Simulation summary

compound  symmetry  system  method  remark  result
CoRu3WSi5  P4mm  iron incorporated on the ruthenium sublattice (next to 1 Co, 4 Ru, 8 Si and 1 W), substituted fraction x = 1/12  GGA-PBEsol  -  density of states within about 0.4 eV of the Fermi energy 0.483 states/eV per atom
ordered W0.375Mo0.625  Im-3m  neutral vacant molybdenum site (next to 8 Mo), 32-atom simulation cell  r2SCAN+SOC  -  density of states within about 0.4 eV of the Fermi energy 0.524 states/eV per atom
Mo2VNbSe6Te2  Imm2  -  r2SCAN+D3(BJ)  -  density of states within about 0.4 eV of the Fermi energy 0.286 states/eV per atom; spin polarisation in the vicinity of the Fermi level -25.99 %; maximum site-projected spin moment 1.413 μB; NbMoSe3Te–VMoSe3Te mixing energy (Imm2 endmembers as reference) -3.309 meV/atom
TcCl3  C2/m  neutral interstitial chlorine, 32-atom simulation cell  HSE  doubtful: a missing or small moment may come from starting with too little spin, or none  density of states within about 0.4 eV of the Fermi energy 0.172 states/eV per atom
fluorite-type Al2Pt  Fm-3m  lutetium incorporated on the platinum sublattice, substituted fraction x = 1/16  GGA-PBEsol  -  density of states within about 0.4 eV of the Fermi energy 0.377 states/eV per atom
La2Ag3CuSn4  P-4m2  neutral Sn vacancy (site 1 of 3), 30-atom cell  GGA-PBEsol  -  density of states within about 0.4 eV of the Fermi energy 0.453 states/eV per atom
ZnAu7  Fm-3m  -  MS-B86bl  -  density of states within about 0.4 eV of the Fermi energy 0.311 states/eV per atom
NbZr3HfN5  R3m  neutral interstitial boron atom, 30-atom simulation cell  GGA-PBEsol  -  density of states within about 0.4 eV of the Fermi energy 0.308 states/eV per atom